First-principles data

r2SCAN predicts that LiSiB in F-43m has a crystallographic density Dx of 2.45 g cm⁻³, an E_compound − E_competing phases of 38 meV atom⁻¹ and an atomization energy per atom of 4.32 eV atom⁻¹.

r2SCAN predicts that Cs3GaF6 in #225 has a crystallographic density Dx of 4.66 g cm⁻³, an E_compound − E_competing phases of 13 meV atom⁻¹ and an atomization energy per atom of 4.05 eV atom⁻¹.